First-principles data

With RPBE, we obtain for LaCd11 in I41/amd (slab: large) (remark: relaxed again to a volume 9% larger than its try's) an E_ads(H) from RPBE of 0.02 eV, an adsorption energy of CO calculated with the RPBE functional of -0.54 eV and a DFT-RPBE adsorption energy of atomic hydrogen minus that of CO of 0.56 eV. With RPBE, we obtain for a (0001)-oriented surface of Pt₂Si₃ in P6₃/mmc (slab: large) an E_ads(H) from RPBE of -0.46 eV, an adsorption energy of CO calculated with the RPBE functional of -0.44 eV and a DFT-RPBE adsorption energy of atomic hydrogen minus that of CO of -0.02 eV.